First-principles data

Q: What does r²SCAN give for Sr₂Pd₄ZnSi₃ (P4̄m2, No. 115)?
A: The phonon energy at which the cumulative resistivity at 77 K reaches 50% of its total is 7.4 meV.

Q: What does HSE06+SOC give for free carriers (electrons) in CsBrO₃ (R3m, No. 160)?
A: The peak relaxation-time-normalized power factor at room temperature is 6.2 ×10¹⁰ W/(m K² s), the peak relaxation-time-normalized power factor at 600 K is 22 ×10¹⁰ W/(m K² s) and the peak relaxation-time-normalized power factor at 900 K is 43 ×10¹⁰ W/(m K² s).